Formula & Symmetry & Method & Remark & Result & observed \\
\hline
Pb$_{2}$InBr$_{5}$ & I4/mcm & r2SCAN+rVV10 & - & net magnetization 0.00 μB/atom & - \\
NiThS & P6$_{3}$/mmc & r2SCAN & - & net magnetization 0.00 μB/atom & - \\
TlMgBr$_{3}$ & Pnma & r2SCAN+rVV10 & - & formation energy per atom -1.39 eV atom⁻¹ & - \\
lithium cesium sulfate (CsLiSO$_{4}$) & P6$_{3}$ & DD-r2SCANH with spin-orbit coupling & - & smallest vertical gap relative to the band gap E$_{g}$, both from DD-r2SCANH 0.02 eV & - \\
monoclinic gallium(III) oxide & - & PBE & - & formation energy per atom -1.82 eV atom⁻¹ & formation enthalpy = -1100 kJ/mol (298 K) \\
Na$_{2}$CuAlAs$_{2}$ & Ibam & r2SCAN & - & formation energy per atom -0.56 eV atom⁻¹ & - \\
Cu$_{3}$O$_{4}$ & Pnnm & r2SCAN & - & formation energy per atom -0.62 eV atom⁻¹ & - \\
HeCoF$_{3}$ & I4/mcm & r2SCAN+U & - & maximum local magnetic moment 3.09 Bohr magnetons; volume magnetization μ$_{0M}$ 0.00 T; magnetic energy difference ΔE = E$_{other}$ − E$_{FM}$ (lowest-energy other order) -207 meV per magnetic atom & - \\
MgSiF6 & P312 & r2SCAN0 & - & atomic volume 12.9 Å3/atom & - \\
LaPtBN & P4/nmm & r2SCAN & - & volumetric mass density 10.29 g/cc; signed distance to the hull of all other phases (positive above) 78 meV/atom; cohesive energy 6.40 eV atom⁻¹; Fermi-level density of states 0.29 per eV per atom & - \\
V$_{2}$Pt$_{3}$ & Cmmm & r2SCAN+D4 & - & net magnetization 0.35 μB/atom & - \\
Gd$_{4}$Rh$_{7}$Pb$_{6}$ & Im$\bar{3}$m & r2SCAN & - & formation energy per atom -0.56 eV atom⁻¹ & - \\
CsCl-type HoAu & - & r2SCAN & 4f moments left out & net magnetization 0.00 μB/atom & - \\
LiNiFeO$_{4}$ & Imma & r2SCAN & - & volumetric mass density 4.68 g/cc; signed distance to the hull of all other phases (positive above) 88 meV/atom; cohesive energy 4.63 eV atom⁻¹ & - \\
Y$_{2}$ScVO$_{6}$ & P2$_{1}$/c & PBE & - & volumetric mass density 5.16 g/cc; signed distance to the hull of all other phases (positive above) 50 meV/atom; cohesive energy 6.86 eV atom⁻¹ & - \\
Li$_{2}$ScInBr$_{6}$ & C2/m & r2SCAN+rVV10 & - & volumetric mass density 4.09 g/cc; signed distance to the hull of all other phases (positive above) 38 meV/atom; cohesive energy 3.49 eV atom⁻¹ & - \\